With r2SCAN+rVV10, we obtain for SrLa2Te3 in Immm a R(450 nm) of 17 %, a R(550 nm) of 9 %, a R(633 nm) of 18 % and a R(650 nm) of 21 %.
Calculations on tetragonal Al4RhY2Ge2 in I4/mmm, No. 139 with r2SCAN meta-GGA yield a R(450 nm) of 46 %, a R(550 nm) of 44 %, a R(633 nm) of 43 % and a R(650 nm) of 43 %.
With r2SCAN meta-GGA, we obtain for hexagonal SnHfCu2 in P6_3/mmc, No. 194 a R(450 nm) of 58 %, a R(550 nm) of 54 %, a R(633 nm) of 52 % and a R(650 nm) of 52 %.
Calculations on Sr2PdPt in Fm-3m with r2SCAN meta-GGA yield a R(450 nm) of 49 %, a R(550 nm) of 57 %, a R(633 nm) of 62 % and a R(650 nm) of 62 %.
With r2SCAN meta-GGA, we obtain for rhombohedral InPtPdLa in R3m, No. 160 a R(450 nm) of 40 %, a R(550 nm) of 45 %, a R(633 nm) of 49 % and a R(650 nm) of 52 %.
Calculations on TiV4Ru5 in P4/mmm with r2SCAN meta-GGA yield a R(450 nm) of 64 %, a R(550 nm) of 58 %, a R(633 nm) of 59 % and a R(650 nm) of 58 %.
With r2SCAN meta-GGA, we obtain for ScPt2Al in Pmmm a R(450 nm) of 39 %, a R(550 nm) of 55 %, a R(633 nm) of 60 % and a R(650 nm) of 61 %.
With r2SCAN meta-GGA, we obtain for tetragonal Sn2PdNiLa in P4/nmm, No. 129 a R(450 nm) of 37 %, a R(550 nm) of 46 %, a R(633 nm) of 52 % and a R(650 nm) of 52 %.
Calculations on Sr2AgAuP2 in P-6m2 with r2SCAN meta-GGA yield a R(450 nm) of 46 %, a R(550 nm) of 45 %, a R(633 nm) of 36 % and a R(650 nm) of 36 %.
Calculations on MnAu7 in I4/mmm with r2SCAN meta-GGA yield a R(450 nm) of 49 %, a R(550 nm) of 58 %, a R(633 nm) of 71 % and a R(650 nm) of 73 %.
Calculations on cubic IrRuHfMg in F-43m, No. 216 with r2SCAN meta-GGA yield a R(450 nm) of 36 %, a R(550 nm) of 46 %, a R(633 nm) of 56 % and a R(650 nm) of 56 %.
With r2SCAN meta-GGA, we obtain for Fe2CuAl in F-43m a R(450 nm) of 48 %, a R(550 nm) of 50 %, a R(633 nm) of 48 % and a R(650 nm) of 47 %.